HSE06 predicts that CdAs₂ [P4₃2₁2] has a calculated E_gap of 1.5 eV. Measurements on CdAs2 (tetragonal, I4122) find a band gap of 1.0 eV.